DFT results

AlGa3N4 (P-43m, No. 215) was studied in LDA (VWN) (remark: doubtful: it includes the strain energy of another functional's geometry), where its enthalpy of mixing ΔH_mix from the F-43m end members GaN and AlN equals 1.089 meV atom⁻¹.
Within PBE0, Al3GaN4 (P-43m, No. 215) (remark: doubtful: it includes the strain energy of another functional's geometry) is found to have an enthalpy of mixing ΔH_mix from the F-43m end members GaN and AlN of 0.136 meV atom⁻¹.
CuAu-ordered AlGaN2 was studied in PET-OMAD-S (machine-learned potential), where its enthalpy of mixing ΔH_mix from the F-43m end members GaN and AlN equals -2.476 meV atom⁻¹.